First-principles data

vacancy-ordered double perovskite Cs$_{2}$TeI$_{6}$, Te-site Sn (SnTe), equilibrated with the crystal's decomposition phases / r2SCAN+rVV10 with HSE06 band edges (remark: further charges may be stable) / formation energy for E$_{F}$ in the middle of the band gap -0.02 eV
Ga4SnO7 in Pmn21, Ga on Sn's site, in the growth that favours it most / r2SCAN with HSE06 band edges / formation energy for E$_{F}$ in the middle of the band gap 1.62 eV
Ti$_{2}$RhIrAs$_{2}$ in Pm, As-site vacancy (VAs), 1b lattice site, (x, y, z) = (0.12, 0.5, 0.88), growth limit where this defect forms most easily / r2SCAN with HSE06 band edges (remark: further charges may be stable) / formation energy for E$_{F}$ in the middle of the band gap 3.76 eV
ordered Cd$_{0.5}$Zn$_{0.5}$Te in I-42d, Cd-site vacancy (VCd), in the growth limit that most favours this defect / r2SCAN+rVV10 with HSE06 band edges / formation energy for E$_{F}$ in the middle of the band gap 0.75 eV